Task: estimate the DD-PBE0 on HSE06 geometries result for an Al–Zr defect pair (Al<sub>Y</sub>–Zr<sub>Y</sub>) in bixbyite yttria (charge 0, spin 1/2, on the Y site with 6 O at a mean 2.28 Å and the Y site with 6 O at a mean 2.28 Å, about C1 symmetry, nucleus: Y with 6 O at 2.22 to 2.46 Å, 3.79 Å from the atom with the most spin) (remark: hardly checked against measurements for such a metal; the orbital term is left out, and may be large; the isotropic part lacks core polarization).
Answer: isotropic ⁸⁹Y hyperfine coupling a -44.7 MHz and axial ⁸⁹Y hyperfine coupling b (A∥ = a + 2b) -4.32 MHz